crystal	symmetry	case	method	remark	result
solution reaction HCl + Si(OH)3(OB(OH)2) → BCl(OH)2 + Si(OH)4 (solvent: water)	-	undissociated species, c = 1 mol/L, pure H2O as implicit solvent only	LC-ωPBE-D3(BJ)/SMD//B3LYP-D4	checked against only a few measurements	Gibbs energy of reaction at 25 °C 24.6 kJ/mol
amorphous InGaZnO4 of low density (5.53 g/cm³)	-	In atom (neighbours O at 2.11, 2.12, 2.13 and 2.26 Å; nearest metal In at 3.05 Å; 2.15 Å from the defect) with the most spin in its sphere at an O vacancy (charge +1; the missing O was bonded to 2 In and 1 Ga; nearest metals In at 1.9 Å, In at 2.2 Å, Ga at 2.9 Å, Ga at 3.2 Å and Zn at 3.2 Å)	r2SCAN	not checked against measurements; a learned potential made the glass; this method's Ga and In couplings were 30 to 70% too small in two measured radicals; the isotropic part lacks core polarization; this form is never the stable one in HSE06	isotropic ¹¹⁵In hyperfine coupling 2520 MHz; principal ¹¹⁵In hyperfine value (smallest in size) 2454 MHz; principal ¹¹⁵In hyperfine value (middle in size) 2456 MHz; principal ¹¹⁵In hyperfine value (largest in size) 2649 MHz
gaseous GaMe(Me-amd)	-	name: (N,N'-dimethylacetamidinato)(methyl)gallium	ωB97M-V//ωB97X-D3(BJ)	-	change in the cation's energy on relaxing from the neutral's geometry -1.28 eV; change in the anion's energy on relaxing from the neutral's geometry -0.54 eV
methylated amorphous SiO2 (a model of SiOCH), with 2.8 Si-CH3 and 1.4 OH per nm², carrying the product of O-H* + Ru(EtCp)2 → O-Ru(EtCp)* + EtCpH	-	reaction Ru(EtCp)* + H2 → RuH(EtCp)* + H* (with that H on an atom that held the fragment), 1.45 nm² cell	r²SCAN+rVV10	one patch of a glass that a learned potential made; the precursor's own reaction is doubtful; the slab may have a lower form	length of the new H-O bond in the product 0.99 Å; length of the new Ru-H bond in the product 1.69 Å
the gas-phase dissociative ionization e⁻ + WF2(NH2) → WF2 + NH2⁺ + 2 e⁻	-	-	B2GP-PLYP-D3(BJ)//ωB97X-D3(BJ)	not checked against measurements; a ground state's spin is unsure	thermochemical threshold energy at 0 K 14.93 eV
H/InP(110) with 1.4 H atoms nm⁻² adsorbed on the originally clean surface	-	1.47 nm² surface cell	RPBE//r²SCAN+rVV10	r2SCAN+rVV10 missed its lab check on level shifts	shift of the vacuum level from the unmodified surface (against the potential deep in the slab) -0.27 eV
the aqueous cleavage of the Si-N bond of Si(NH2)3-NHSi(NH2)3 (a cluster model of silicon nitride) by HF with H3O⁺	-	3 further explicit waters, etchant at 1 mol/L, its parts already together, associative path	ωB97M-V/C-PCM//B3LYP-D4	this method missed its lab check; in ωB97M-V/SMD it lies below a neighboring minimum, so is no barrier from that side	Gibbs energy of the sixth transition state relative to the separated reactants (H transfer, 25 °C) -125.1 kJ/mol
AlN	P6_3mc	Al PKA, hexagonal wurtzite lattice, struck atom bound to 4 nitrogen atoms, cell of 192 atoms at 0 K, knocked towards one of them at roughly 3° to the bond line, 3° from heading straight for a bonded atom and 108° from the hexagonal axis, initial line of flight missing the nitrogen atom 1.9 Å ahead by 0.1 Å, a single recoil of 20.6 eV	r²SCAN molecular dynamics	-	potential energy over the perfect crystal's (at 35.88 fs) 14.39 eV; potential energy over the perfect crystal's (at 54.55 fs) 14.95 eV; potential energy over the perfect crystal's (at 82.61 fs) 15.66 eV; potential energy over the perfect crystal's (at 122.49 fs) 13.34 eV; potential energy over the perfect crystal's (at 182.14 fs) 13.13 eV
amorphous In-Ga-Zn oxide (In:Ga:Zn = 2:1:2)	-	O atom (neighbours In at 2.05 Å (which has 5 O), In at 2.08 Å (5 O), In at 2.15 Å (6 O)), defect-free, quenched sample 3, 1 eV broadening, energy scale calibrated to ZnO's measured peak	LAK with a full core hole on r²SCAN geometries	such values missed their lab check; a learned potential made the glass	onset of the O K-edge absorption (where the cross-section reaches 0.25 Mb) 531.03 eV; centroid of the O K-edge absorption (over 528 to 548 eV) 538.07 eV; peak energy of the O K-edge absorption (1st of 3 peaks) 533.2 eV; peak energy of the O K-edge absorption (2nd of 3 peaks) 537.3 eV; peak energy of the O K-edge absorption (3rd of 3 peaks) 541.4 eV
mixed H/Br-terminated Si(100)-(2×1), made from the one-H-per-dimer-atom surface by replacing 0.8 H per nm² with Br	-	1.18 nm² surface cell	r²SCAN+rVV10	from a provisional projection	mean Br-Si ICOHP (added Br bonded to 1 Si) -6.10 eV; mean Br-Si bond order ICOBI (added Br bonded to 1 Si) 0.89
ordered In0.125Al0.875N	Cm	substitutional potassium impurity at the aluminum site (K_Al), ordered-alloy cell, site 2a, N coordination number 4, mean interatomic distance to these N atoms 1.91 Å	r2SCAN	-	Bader charge of the K atom (defect charge -2) 0.69 e
dissociation of WBr6⁻ into WBr5⁻ and Br in the gas phase	-	-	ωB97M-V//ωB97X-D3(BJ)	not checked against measurements; far from the other functionals	dissociation energy at 0 K 1.80 eV
ZnO	-	substitutional tantalum impurity at the zinc site (Ta_Zn), charge state +3, free-carrier scattering neglected, defect concentration 1 × 10²⁰ cm⁻³, directionally averaged	HSE06 (partly with r²SCAN force constants) + T-matrix and Boltzmann transport	the same calculation in r2SCAN missed its lab check on dopants that give free carriers; the defect's scattering is probably a little low	lattice thermal conductivity at 300 K (free paths limited by boundaries to 20 nm) 7.29 W/(m K); lattice thermal conductivity at 300 K (free paths limited by boundaries to 100 nm) 11.2 W/(m K); lattice thermal conductivity at 300 K (free paths limited by boundaries to 1000 nm) 16.0 W/(m K)
aqueous acid–base equilibrium [MoO2(H2PO4)2(H2O)2] ⇌ H⁺ + [MoO2(H2PO4)2(OH)(H2O)]⁻	-	ligand, in any protonation state: phosphate	ωB97M-V/SMD//B3LYP-D4 with 12 explicit outer waters	this method missed its lab check; the method's mean absolute error on like measurements is 1.6 log units	pKa at 25 °C -0.2; standard Gibbs energy of reaction at 25 °C -1.1 kJ/mol
Al-substituted m-phase HfO2 (P21/c) with an Al cation fraction of 12.5% and a compensating O-vacancy fraction of 3.12%	-	in-plane cell vectors of the polar phase's (001) plane scaled by -2% biaxial strain, own orientation of lowest energy, one special quasi-random Hf28Al4O62 cell	r2SCAN	not checked against measurements	shortest edge of the pseudocubic cell 4.883 Å; middle edge of the pseudocubic cell 5.172 Å; longest edge of the pseudocubic cell 5.269 Å
gaseous GeH2Cl	-	name: chlorogermyl radical	binary-encounter-Bethe (BEB) theory on Hartree-Fock orbitals with an ωB97M-V threshold	not checked against measurements	electron energy at the peak of the ionization cross section 62 eV
AlRh	Pm-3m	rhodium antisite on the aluminum site (Rh_Al)	r²SCAN + dilute-defect thermodynamics	not checked against measurements	effective (Arrhenius) formation energy at 300 °C (stoichiometric crystal) 2.56 eV; effective (Arrhenius) formation energy at 300 °C (0.2 at.% excess Al) 4.25 eV; effective (Arrhenius) formation energy at 300 °C (0.2 at.% excess Rh) 0.88 eV
molybdenum cluster (n = 5) on a bare WC(0001) substrate with an tungsten-terminated surface	-	no reaction with the surface	PBEsol	the same calculation in r2SCAN+rVV10 missed its lab check	energy of the heaped or upright form less the flat-lying form 1.23 eV
Nb(110) whose terrace holds 3.3 F atoms per nm²	-	etch step *NbO + *F → NbOF(g) (the Nb is an adatom, and takes F from the terrace), 1.23 nm² surface cell	transition-state theory on rev-vdW-DF2//r²SCAN+rVV10	not checked against measurements; its electronic state is in doubt; the products lie above the transition state	log10 of the rate constant of crossing the barrier in s⁻¹ (25 °C) 4.7; log10 of the rate constant of crossing the barrier in s⁻¹ (250 °C) 8.3; log10 of the rate constant of crossing the barrier in s⁻¹ (600 °C) 10.3
ZrO2 (polar orthorhombic, Pca2_1) with Ge on 6.25% of cation sites, dopants filling adjacent cation planes in turn, the planes perpendicular to the orthorhombic c axis of the polar phase	-	σ = 0, Zr30Ge2O64 simulation cell, monodomain, direction 1 = longest axis, direction 3 = +P defined from the fluorite structure	r²SCAN+rVV10	-	clamped-ion piezoelectric constant e33 0.60 C/m²; internal-strain part of the piezoelectric constant e33 -2.43 C/m²; clamped-ion elastic constant C33 439 GPa
gaseous RhCp	-	name: (cyclopentadienyl)rhodium	ωB97M-V//ωB97X-D3(BJ)	-	ground-state spin multiplicity 3
gaseous TiCl3(OSiMe3)	-	name: trichloro(trimethylsiloxo)titanium	ωB97M-V//ωB97X-D3(BJ)	not checked against measurements	vertical ionization energy 10.77 eV; adiabatic ionization energy 9.68 eV; vertical electron affinity 1.77 eV; adiabatic electron affinity 2.54 eV; anion vertical detachment energy 3.18 eV
the gas-phase dissociative electron attachment e⁻ + MoHF2 → MoF2⁻ + H	-	-	CCSD(T)//ωB97X-D3(BJ)	not checked against measurements; a ground state's spin is unsure	thermochemical threshold energy at 0 K 1.25 eV
TMG on clean W(110)	-	coverage 0.88 per nm², reacted: split into GaCH3 (on W) and 2 × CH3 (on W), 2 Ga-C bonds opened	r²SCAN+rVV10	this method missed its lab check; other products may be lower	reactive adsorption energy from the gas (negative if exothermic) -4.18 eV